First-principles data

When TaSi2C3 (P3m1) (+2% uniaxial strain along [0001]) is calculated with AM05, the volume is 11.8 Å³/atom.
We ran GFN1-xTB (tight binding) on GeSn3 (I-42d) and found that its volume is 30.9 Å³/atom.